Calculated properties

Calculations on the (001) surface of MoCo2B4 [Immm] (6.2 Å film) with DFT (r2SCAN) yield a mean nearest-neighbor separation of 1.928 Å, a distance between the top and bottom atomic planes of the slab of 4.441 Å and a separation of the closest pair of atoms of 1.796 Å. With PBE+D3(BJ), we obtain for a two-dimensional structure of Br3 F3 Sc2 [#146] (5 monolayers) a mean nearest-neighbor separation of 2.283 Å, a separation of the outermost nuclei along the surface normal of 24.96 Å and a mean spacing of neighbouring layers of 5.584 Å. Calculations on K1 Li1 Nb2 Se4(11-20) surface [#164] (d_slab = 8.8 Å) with DFT-PBEsol yield a mean nearest-neighbor separation of 2.578 Å, a distance between the top and bottom atomic planes of the slab of 12.43 Å and a separation of the closest pair of atoms of 2.401 Å. Calculations on the (10-10) surface of Pd3PtTe4 [P-3m1] (7.2 Å film) with DFT-PBEsol yield a mean nearest-neighbor separation of 2.708 Å, a distance between the top and bottom atomic planes of the slab of 5.758 Å and a separation of the closest pair of atoms of 2.687 Å. Calculations on a two-dimensional structure of romarchite (tin monoxide) (4 monolayers) with PBE+D3(BJ) yield a mean nearest-neighbor separation of 2.243 Å, a separation of the outermost nuclei along the surface normal of 16.72 Å and a mean spacing of neighbouring layers of 4.790 Å. With DFT-PBEsol, we obtain for Mo2 W1(010) surface [#69] (d_slab = 8.9 Å) a mean nearest-neighbor separation of 2.656 Å, a distance between the top and bottom atomic planes of the slab of 6.538 Å and a separation of the closest pair of atoms of 2.651 Å. With DFT-PBE, we obtain for Ag1 W4(010) surface [#69] (d_slab = 6.7 Å) a mean nearest-neighbor separation of 2.694 Å, a distance between the top and bottom atomic planes of the slab of 4.775 Å and a separation of the closest pair of atoms of 2.637 Å. With DFT-PBE, we obtain for C54 titanium digermanide(010) surface [#70] (d_slab = 10.8 Å) a mean nearest-neighbor separation of 2.625 Å, a distance between the top and bottom atomic planes of the slab of 9.884 Å and a separation of the closest pair of atoms of 2.578 Å. Calculations on orthorhombic silver sulphate(001) surface (d_slab = 12.3 Å) with DFT-PBE yield a mean nearest-neighbor separation of 1.721 Å, a distance between the top and bottom atomic planes of the slab of 11.27 Å and a separation of the closest pair of atoms of 1.487 Å. With DFT-PBEsol, we obtain for a (001) film of Sn (about 9 Å thick, with As for the outermost Sn) a mean nearest-neighbor separation of 2.848 Å, a separation of the outermost nuclei along the surface normal of 6.151 Å and a distance from a substituted site to the nearest host atom in the film of 2.665 Å. With DFT-PBEsol, we obtain for Ag1 Sr1 Zn2(110) surface [#123] (d_slab = 12.1 Å) a mean nearest-neighbor separation of 2.791 Å, a distance between the top and bottom atomic planes of the slab of 10.70 Å and a separation of the closest pair of atoms of 2.509 Å. With DFT-PBEsol, we obtain for C2 Nb1 Zr1(11-20) surface [#166] (d_slab = 6.4 Å) a mean nearest-neighbor separation of 2.112 Å, a distance between the top and bottom atomic planes of the slab of 4.717 Å and a separation of the closest pair of atoms of 2.042 Å. With DFT-PBEsol, we obtain for niobium diarsenide(100) surface [#12] (d_slab = 4.1 Å) a mean nearest-neighbor separation of 2.560 Å, a distance between the top and bottom atomic planes of the slab of 3.307 Å and a separation of the closest pair of atoms of 2.524 Å. Calculations on O4 Ti1 V1(010) surface [#65] (d_slab = 9.9 Å) with DFT-PBE yield a mean nearest-neighbor separation of 1.894 Å, a distance between the top and bottom atomic planes of the slab of 8.961 Å and a separation of the closest pair of atoms of 1.798 Å. With DFT-PBEsol, we obtain for the (11-20) surface of HfC [P63mc] (3.8 Å film) a mean nearest-neighbor separation of 2.137 Å, a distance between the top and bottom atomic planes of the slab of 2.738 Å and a separation of the closest pair of atoms of 2.110 Å. With DFT-PBEsol, we obtain for Co1 Cu1(10-10) surface [#164] (d_slab = 6.5 Å) a mean nearest-neighbor separation of 2.410 Å, a distance between the top and bottom atomic planes of the slab of 4.874 Å and a separation of the closest pair of atoms of 2.350 Å. With DFT-PBEsol, we obtain for C1 Hf1 N2 Ti2(110) surface [#139] (d_slab = 6.6 Å) a mean nearest-neighbor separation of 2.084 Å, a distance between the top and bottom atomic planes of the slab of 4.585 Å and a separation of the closest pair of atoms of 1.991 Å. Calculations on β-copper iodide(10-10) surface [#186] (d_slab = 7.3 Å) with DFT-PBEsol yield a mean nearest-neighbor separation of 2.514 Å, a distance between the top and bottom atomic planes of the slab of 5.130 Å and a separation of the closest pair of atoms of 2.480 Å. With DFT-PBEsol, we obtain for O4 Si1 Sn1(001) surface [#113] (d_slab = 11.9 Å) a mean nearest-neighbor separation of 1.852 Å, a distance between the top and bottom atomic planes of the slab of 10.33 Å and a separation of the closest pair of atoms of 1.766 Å. Calculations on the (100) surface of Si2CGe [Pmn21] (4.9 Å film) with DFT-PBEsol yield a mean nearest-neighbor separation of 2.002 Å, a distance between the top and bottom atomic planes of the slab of 4.461 Å and a separation of the closest pair of atoms of 1.814 Å. With DFT-PBE, we obtain for F6 Rb1 Sn1 Tl1(11-20) surface [#156] (d_slab = 9.3 Å) a mean nearest-neighbor separation of 2.182 Å, a distance between the top and bottom atomic planes of the slab of 8.960 Å and a separation of the closest pair of atoms of 1.956 Å. Calculations on Al1 N2 Sc1(110) surface [#123] (d_slab = 17.2 Å) with DFT-PBEsol yield a mean nearest-neighbor separation of 2.098 Å, a distance between the top and bottom atomic planes of the slab of 15.12 Å and a separation of the closest pair of atoms of 1.976 Å. With DFT-PBE, we obtain for silver indium telluride(11-20) surface [#160] (d_slab = 4.7 Å) a mean nearest-neighbor separation of 2.747 Å, a distance between the top and bottom atomic planes of the slab of 3.261 Å and a separation of the closest pair of atoms of 2.726 Å. Calculations on Pd1 Pt1 Te2(11-20) surface [#164] (d_slab = 10.5 Å) with DFT-PBEsol yield a mean nearest-neighbor separation of 2.676 Å, a distance between the top and bottom atomic planes of the slab of 8.352 Å and a separation of the closest pair of atoms of 2.620 Å. Calculations on the (010) surface of Ga3AlPAs3 [Cm] (7.9 Å film) with DFT (r2SCAN) yield a mean nearest-neighbor separation of 2.386 Å, a distance between the top and bottom atomic planes of the slab of 6.552 Å and a separation of the closest pair of atoms of 2.328 Å. With DFT-PBEsol, we obtain for the (10-10) surface of hcp Tc [P63/mmc] (11.8 Å film) a mean nearest-neighbor separation of 2.651 Å, a distance between the top and bottom atomic planes of the slab of 9.997 Å and a separation of the closest pair of atoms of 2.615 Å. Calculations on Ag2 Au3(001) surface [#71] (d_slab = 21.5 Å) with DFT-PBEsol yield a mean nearest-neighbor separation of 2.833 Å, a distance between the top and bottom atomic planes of the slab of 19.97 Å and a separation of the closest pair of atoms of 2.799 Å. Calculations on the (11-20) surface of 1H-CaAlSi [P-6m2] (6.3 Å film) with DFT-PBE yield a mean nearest-neighbor separation of 2.676 Å, a distance between the top and bottom atomic planes of the slab of 4.396 Å and a separation of the closest pair of atoms of 2.429 Å. Calculations on the (001) surface of rock-salt TiN [Fm-3m] (6.3 Å film) with DFT-PBEsol yield a mean nearest-neighbor separation of 2.042 Å, a distance between the top and bottom atomic planes of the slab of 4.345 Å and a separation of the closest pair of atoms of 1.975 Å. Calculations on bcc strontium(311) surface (d_slab = 5.1 Å) with DFT-PBEsol yield a mean nearest-neighbor separation of 3.958 Å, a distance between the top and bottom atomic planes of the slab of 3.834 Å and a separation of the closest pair of atoms of 3.830 Å. With DFT-PBE, we obtain for L12 Pt₃Mn(111) surface (d_slab = 4.5 Å) a mean nearest-neighbor separation of 2.731 Å, a distance between the top and bottom atomic planes of the slab of 2.277 Å and a separation of the closest pair of atoms of 2.724 Å. With DFT-PBE, we obtain for the (100) surface of MgTa2O6 [P42/mnm] (4.8 Å film) a mean nearest-neighbor separation of 1.893 Å, a distance between the top and bottom atomic planes of the slab of 4.452 Å and a separation of the closest pair of atoms of 1.826 Å.